- an O vacancy in amorphous InGaZnO4, 168-atom sample no. 5: DFT (r2SCAN) (remark: a learned potential made the glass; not checked against measurements; the RPA puts such levels lower in energy; corrected for the glass's own relaxation) E_CBM − ε(+2/0), each charge state in its own ground-state site -0.35 eV